DFT results

Crystal	Symmetry	Theory	Result
BiBaAs2	C2/m	r2SCAN+rVV10	EFG Vzz (Ba) 4.77 ×10²¹ V/m²; ηQ(Ba) 0.53; Ba quadrupolar coupling constant CQ (absolute value) 27.2 MHz; maximum barium nuclear quadrupole resonance (NQR) frequency 14.2 MHz; EFG Vzz (Bi) -40.4 ×10²¹ V/m²; ηQ(Bi) 0.56
Rb2U3NbO12	C2/m	r2SCAN+U	EFG Vzz (Rb) -0.62 ×10²¹ V/m²; ηQ(Rb) 0.52; Rb quadrupolar coupling constant CQ (absolute value) 1.99 MHz; maximum rubidium nuclear quadrupole resonance (NQR) frequency 1.04 MHz; EFG Vzz (Nb) -2.58 ×10²¹ V/m²; ηQ(Nb) 0.02
HfNi2As	P63/mmc	r2SCAN meta-GGA	EFG Vzz (Hf) -3.25 ×10²¹ V/m²; ηQ(Hf) 0.00; Hf quadrupolar coupling constant CQ (absolute value) 265 MHz; maximum hafnium nuclear quadrupole resonance (NQR) frequency 56.7 MHz; EFG Vzz (Ni) -3.36 ×10²¹ V/m²; ηQ(Ni) 0.00
InFeCe3S7	P6_3	r2SCAN meta-GGA	EFG Vzz (Fe) 14.9 ×10²¹ V/m²; ηQ(Fe) 0.21; EFG Vzz (In) -2.61 ×10²¹ V/m²; ηQ(In) 0.21; In quadrupolar coupling constant CQ (absolute value) 48.7 MHz; maximum indium nuclear quadrupole resonance (NQR) frequency 8.08 MHz
Cs2GeO2S	C2/m	r2SCAN+rVV10	EFG Vzz (Ge) 11.7 ×10²¹ V/m²; ηQ(Ge) 0.82; Ge quadrupolar coupling constant CQ (absolute value) 55.5 MHz; maximum germanium nuclear quadrupole resonance (NQR) frequency 8.73 MHz; EFG Vzz (S) 15.5 ×10²¹ V/m²; ηQ(S) 0.20
Ni8As	I4/mmm	r2SCAN meta-GGA	EFG Vzz (As) -0.78 ×10²¹ V/m²; ηQ(As) 0.00; As quadrupolar coupling constant CQ (absolute value) 5.87 MHz; maximum arsenic nuclear quadrupole resonance (NQR) frequency 2.94 MHz
SnPd14V	P4/mmm	r2SCAN meta-GGA	EFG Vzz (V) -1.20 ×10²¹ V/m²; ηQ(V) 0.00; V quadrupolar coupling constant CQ (absolute value) 1.51 MHz; maximum vanadium nuclear quadrupole resonance (NQR) frequency 0.324 MHz; EFG Vzz (Sn) -2.03 ×10²¹ V/m²; ηQ(Sn) 0.00
Ni2Rh2Ir	R-3m	r2SCAN meta-GGA	EFG Vzz (Ni) 1.11 ×10²¹ V/m²; ηQ(Ni) 0.00; Ni quadrupolar coupling constant CQ (absolute value) 4.35 MHz; maximum nickel nuclear quadrupole resonance (NQR) frequency 2.17 MHz; EFG Vzz (Rh) -1.61 ×10²¹ V/m²; ηQ(Rh) 0.00